Calculated properties

At the transition-state theory on ωB97M-V//r2SCAN+rVV10 level, Mo(CO)6 adsorbed on a full inhibitor layer of benzotriazole (bound by benzotriazole + OH* → C6H4N3* + H2O; 2.1 per nm²) on amorphous SiO<sub>2</sub> surface with an OH density of 4.1 nm⁻² (1.45 nm² periodic slab model) (remark: not checked against measurements; one patch of a glass that a learned potential made; the slab has a lower form; with estimated vibrations) shows an Arrhenius E<sub>des</sub> for intact molecular desorption at 250 °C of 0.67 eV, a log10 of the first-order rate constant for molecular desorption in s⁻¹ at 150 °C of 8.5, a log10 of the first-order rate constant for molecular desorption in s⁻¹ at 250 °C of 10.0 and a log10 of the first-order rate constant for molecular desorption in s⁻¹ at 350 °C of 11.0.

At the transition-state theory on optB88-vdW//r2SCAN+rVV10 level, H2O adsorbed on a full inhibitor layer of methanesulfonic acid (bound by MeSO3H + NH2* → CH3SO3* + NH3; 3.4 per nm²) on amorphous Si<sub>3</sub>N<sub>4</sub> with surface densities of 4.3 NH<sub>2</sub> and 4.3 NH per nm² (1.16 nm² periodic slab model) (remark: r2SCAN+rVV10 missed its lab check on layers' densities and losses; one patch of a glass that a learned potential made; the slab has a lower form) shows an Arrhenius E<sub>des</sub> for intact molecular desorption at 250 °C of 0.50 eV, a log10 of the first-order rate constant for molecular desorption in s⁻¹ at 150 °C of 9.6, a log10 of the first-order rate constant for molecular desorption in s⁻¹ at 250 °C of 10.7, a log10 of the first-order rate constant for molecular desorption in s⁻¹ at 350 °C of 11.5 and a log10 of the first-order rate constant for molecular desorption in s⁻¹ at 450 °C of 12.0.

According to transition-state theory on HSE06-D3(BJ)//r2SCAN+rVV10, acetic acid adsorbed on amorphous TiO<sub>2</sub> surface with an OH density of 4.1 nm⁻² (1.46 nm² periodic slab model) (remark: not checked against measurements; one patch of a glass that a learned potential made) has an Arrhenius E<sub>des</sub> for intact molecular desorption at 250 °C of 1.23 eV, a log10 of the first-order rate constant for molecular desorption in s⁻¹ at 150 °C of 3.5, a log10 of the first-order rate constant for molecular desorption in s⁻¹ at 250 °C of 6.3, a log10 of the first-order rate constant for molecular desorption in s⁻¹ at 350 °C of 8.1 and a log10 of the first-order rate constant for molecular desorption in s⁻¹ at 450 °C of 9.5.

At the transition-state theory on optB88-vdW//r2SCAN+rVV10 level, MoO2Cl2 adsorbed on a full inhibitor layer of trichloro(propyl)silane (bound by Si(nPr)Cl3 + H* → SiC3H7Cl2* + HCl; 2.7 per nm²), less one molecule per cell, on amorphous Al<sub>2</sub>O<sub>3</sub> surface with an OH density of 7.2 nm⁻² (1.11 nm² periodic slab model) (remark: not checked against measurements; one patch of a glass that a learned potential made; the slab has a lower form; with estimated vibrations) shows an Arrhenius E<sub>des</sub> for intact molecular desorption at 400 °C of 1.12 eV, a log10 of the first-order rate constant for molecular desorption in s⁻¹ at 250 °C of 7.6, a log10 of the first-order rate constant for molecular desorption in s⁻¹ at 400 °C of 10.0 and a log10 of the first-order rate constant for molecular desorption in s⁻¹ at 550 °C of 11.5.

According to transition-state theory on HSE06-D3(BJ)//r2SCAN+rVV10, tetrakis(ethylmethylamido)hafnium adsorbed on amorphous Si<sub>2</sub>N<sub>2</sub>O surface terminated with 1.7 NH<sub>2</sub>, 3.4 OH and 3.4 NH groups per nm² (1.18 nm² periodic slab model) (remark: not checked against measurements; crowded by its periodic images; one patch of a glass that a learned potential made; the slab has a lower form) has an Arrhenius E<sub>des</sub> for intact molecular desorption at 250 °C of 1.29 eV, a log10 of the first-order rate constant for molecular desorption in s⁻¹ at 150 °C of 7.0, a log10 of the first-order rate constant for molecular desorption in s⁻¹ at 250 °C of 9.9 and a log10 of the first-order rate constant for molecular desorption in s⁻¹ at 350 °C of 11.9.

At the transition-state theory on r2SCAN+rVV10 level, tricarbonyl(trimethylenemethane)ruthenium adsorbed on a full inhibitor layer of bis(dimethylamino)dimethylsilane (bound by SiMe2(NMe2)2 → SiC4H12N* + C2H6N*; 1.1 per nm²), less one molecule per cell, on bare TiN(100) surface (1.78 nm² periodic slab model) (remark: not checked against measurements; its electronic state is in doubt; the adsorbed precursor has a lower state, perhaps behind a barrier; with estimated vibrations) shows an Arrhenius E<sub>des</sub> for intact molecular desorption at 250 °C of 0.95 eV, a log10 of the pre-exponential for desorption of the adsorbed molecule without reaction, in s⁻¹, at 250 °C of 19.7, a log10 of the first-order rate constant for molecular desorption in s⁻¹ at 150 °C of 8.3, a log10 of the first-order rate constant for molecular desorption in s⁻¹ at 250 °C of 10.5 and a log10 of the first-order rate constant for molecular desorption in s⁻¹ at 350 °C of 11.9.

At the transition-state theory on r2SCAN+rVV10 level, MoCl5 adsorbed on a full inhibitor layer of 1-hexyne (bound by BuCCH → C6H9* + ½ H2; 5.4 per nm²), less one molecule per cell, on clean (110) surface of tungsten (1.48 nm² periodic slab model) (remark: not checked against measurements; the adsorbed precursor is ionized, so this holds only at about one per cell; with estimated vibrations) shows an Arrhenius E<sub>des</sub> for intact molecular desorption at 400 °C of 1.19 eV, a log10 of the pre-exponential for desorption of the adsorbed molecule without reaction, in s⁻¹, at 400 °C of 16.8, a log10 of the first-order rate constant for molecular desorption in s⁻¹ at 250 °C of 5.4, a log10 of the first-order rate constant for molecular desorption in s⁻¹ at 400 °C of 8.0 and a log10 of the first-order rate constant for molecular desorption in s⁻¹ at 550 °C of 9.6.

At the transition-state theory on optB88-vdW//r2SCAN+rVV10 level, (cyclopentadienyl)tris(dimethylamido)hafnium adsorbed on a full inhibitor layer of N,N-dimethylaniline (bound by PhNMe2 → C8H10N* + ½ H2; 1.9 per nm²), less one molecule per cell, on bare Ru(0001) (1.57 nm² cell) (remark: not checked against measurements; with estimated vibrations) shows an Arrhenius E<sub>des</sub> for intact molecular desorption at 250 °C of 1.31 eV, a log10 of the first-order rate constant for molecular desorption in s⁻¹ at 150 °C of 3.4, a log10 of the first-order rate constant for molecular desorption in s⁻¹ at 250 °C of 6.4 and a log10 of the first-order rate constant for molecular desorption in s⁻¹ at 350 °C of 8.5.

At the transition-state theory on rev-vdW-DF2//r2SCAN+rVV10 level, (dimethylamino)dimethyl(octyl)silane adsorbed on clean (110) surface of molybdenum (1.54 nm² periodic slab model) (remark: this method missed its lab check on desorption; crowded by its periodic images) shows an Arrhenius E<sub>des</sub> for intact molecular desorption at 250 °C of 1.85 eV, a log10 of the first-order rate constant for molecular desorption in s⁻¹ at 150 °C of -1.0, a log10 of the first-order rate constant for molecular desorption in s⁻¹ at 250 °C of 3.2, a log10 of the first-order rate constant for molecular desorption in s⁻¹ at 350 °C of 6.0 and a log10 of the first-order rate constant for molecular desorption in s⁻¹ at 450 °C of 8.0.

According to transition-state theory on HSE06-D3(BJ)//r2SCAN+rVV10, bis(ethylcyclopentadienyl)ruthenium adsorbed on a full inhibitor layer of acetylacetone (enol) (bound by Hacac + OH* → C5H7O2* + H2O; 3.1 per nm²) on amorphous Ta<sub>2</sub>O<sub>5</sub> surface with an OH density of 4.7 nm⁻² (1.27 nm² periodic slab model) (remark: not checked against measurements; crowded by its periodic images; one patch of a glass that a learned potential made; the slab has a lower form; with estimated vibrations) has an Arrhenius E<sub>des</sub> for intact molecular desorption at 250 °C of 0.83 eV, a log10 of the first-order rate constant for molecular desorption in s⁻¹ at 150 °C of 8.3, a log10 of the first-order rate constant for molecular desorption in s⁻¹ at 250 °C of 10.2 and a log10 of the first-order rate constant for molecular desorption in s⁻¹ at 350 °C of 11.5.

At the transition-state theory on HSE06-D3(BJ)//r2SCAN+rVV10 level, HfCl4 adsorbed on a full inhibitor layer of 3-hexyne (bound by hexyne + H* → C6H11*; 2.5 per nm²), less one molecule per cell, on amorphous HfO2 with 6.7 OH per nm² (1.19 nm² cell) (remark: not checked against measurements; one patch of a glass that a learned potential made; with estimated vibrations) shows an Arrhenius E<sub>des</sub> for intact molecular desorption at 250 °C of 2.01 eV, a log10 of the first-order rate constant for molecular desorption in s⁻¹ at 150 °C of -6.3, a log10 of the first-order rate constant for molecular desorption in s⁻¹ at 250 °C of -1.7 and a log10 of the first-order rate constant for molecular desorption in s⁻¹ at 350 °C of 1.4.